{"formula": "RbCuGe2Te3", "sg": "P63/m", "xc": "HSE06", "calculated min. direct gap [eV]": 0.73, "calculated band gap with SOC [eV]": 0.73}